Simulation summary

compound  system  method  remark  result
bare amorphous Al2O3  MoF6 adsorbed, 1.11 nm² cell  transition-state theory on optB88-vdW//r²SCAN+rVV10  not checked against measurements; one patch of a glass that a learned potential made; the adsorbed molecule has a nearly broken bond  Arrhenius activation energy of molecular desorption (250 °C) 2.20 eV; log10 of the rate constant of molecular desorption in s⁻¹ (150 °C) -8.3; log10 of the rate constant of molecular desorption in s⁻¹ (250 °C) -3.3; log10 of the rate constant of molecular desorption in s⁻¹ (350 °C) 0.1; log10 of the rate constant of molecular desorption in s⁻¹ (450 °C) 2.5
a-SiO₂ (4.1 OH/nm²)  tricarbonyl(trimethylenemethane)ruthenium adsorbed on a full inhibitor layer of acetic acid (bound by AcOH + OH* → C2H3O2* + H2O; 3.4 per nm²), 1.45 nm² cell  transition-state theory on ωB97M-V//r²SCAN+rVV10  not checked against measurements; one patch of a glass that a learned potential made; the slab has a lower form; with estimated vibrations  Arrhenius activation energy of molecular desorption (250 °C) 0.55 eV; log10 of the rate constant of molecular desorption in s⁻¹ (150 °C) 11.0; log10 of the rate constant of molecular desorption in s⁻¹ (250 °C) 12.3
clean (110) facet of W  tetrakis(dimethylamido)zirconium adsorbed, 1.13 nm² cell  transition-state theory on optB88-vdW//r²SCAN+rVV10  not checked against measurements  Arrhenius activation energy of molecular desorption (250 °C) 3.49 eV; log10 of the rate constant of molecular desorption in s⁻¹ (150 °C) -17.4; log10 of the rate constant of molecular desorption in s⁻¹ (250 °C) -9.4; log10 of the rate constant of molecular desorption in s⁻¹ (350 °C) -4.1; log10 of the rate constant of molecular desorption in s⁻¹ (450 °C) -0.2
a-Si₃N₄ slab terminated by NH₂ (4.3 nm⁻²) and NH (4.3 nm⁻²)  tris(acetylacetonato)ruthenium adsorbed on a full inhibitor layer of acetic acid (bound by AcOH + NH2* → C2H3O2* + NH3; 4.3 per nm²), 1.16 nm² cell  transition-state theory on optB88-vdW//r²SCAN+rVV10  not checked against measurements; crowded by its periodic images; one patch of a glass that a learned potential made; the slab has a lower form; with estimated vibrations  Arrhenius activation energy of molecular desorption (250 °C) 1.18 eV; log10 of the rate constant of molecular desorption in s⁻¹ (150 °C) 5.2; log10 of the rate constant of molecular desorption in s⁻¹ (250 °C) 7.9; log10 of the rate constant of molecular desorption in s⁻¹ (350 °C) 9.7
clean (0001) facet of Ru  (cyclopentadienyl)tris(dimethylamido)hafnium adsorbed on a full inhibitor layer of pyridine (bound by pyridine → pyridine*; 2.5 per nm²), 1.57 nm² cell  transition-state theory on rev-vdW-DF2//r²SCAN+rVV10  not checked against measurements; with estimated vibrations  Arrhenius activation energy of molecular desorption (250 °C) 0.70 eV; log10 of the rate constant of molecular desorption in s⁻¹ (150 °C) 10.8; log10 of the rate constant of molecular desorption in s⁻¹ (250 °C) 12.4
pristine TiN(100)  MoCl5 adsorbed on a full inhibitor layer of benzotriazole (bound by benzotriazole → C6H4N3* + ½ H2; 5.0 per nm²), 1.78 nm² cell  transition-state theory on optB88-vdW//r²SCAN+rVV10  not checked against measurements; its electronic state is in doubt; the adsorbed precursor is ionized, so this holds only at about one per cell; with estimated vibrations  Arrhenius activation energy of molecular desorption (400 °C) 1.05 eV; log10 of the rate constant of molecular desorption in s⁻¹ (250 °C) 6.7; log10 of the rate constant of molecular desorption in s⁻¹ (400 °C) 9.0; log10 of the rate constant of molecular desorption in s⁻¹ (550 °C) 10.4
a-HfO₂ (6.7 OH/nm²)  HfI4 adsorbed on a full inhibitor layer of trimethoxy(propyl)silane (bound by Si(nPr)(OMe)3 + H* → SiC5H13O2* + CH4O; 2.5 per nm²), less one molecule per cell,, 1.19 nm² cell  transition-state theory on r²SCAN+rVV10  not checked against measurements; one patch of a glass that a learned potential made; with estimated vibrations  Arrhenius activation energy of molecular desorption (250 °C) 1.39 eV; log10 of the prefactor of molecular desorption in s⁻¹ (250 °C) 18.9; log10 of the rate constant of molecular desorption in s⁻¹ (150 °C) 2.3; log10 of the rate constant of molecular desorption in s⁻¹ (250 °C) 5.5; log10 of the rate constant of molecular desorption in s⁻¹ (350 °C) 7.7
clean (110) facet of Mo  MoO2Cl2 adsorbed on a full inhibitor layer of CF3COOH (bound by CF3COOH → C2OF3* + O* + ½ H2; 3.9 per nm²), 1.54 nm² cell  transition-state theory on r²SCAN+rVV10  not checked against measurements; with estimated vibrations  Arrhenius activation energy of molecular desorption (400 °C) 1.82 eV; log10 of the prefactor of molecular desorption in s⁻¹ (400 °C) 18.2; log10 of the rate constant of molecular desorption in s⁻¹ (250 °C) 0.6; log10 of the rate constant of molecular desorption in s⁻¹ (400 °C) 4.5; log10 of the rate constant of molecular desorption in s⁻¹ (550 °C) 7.0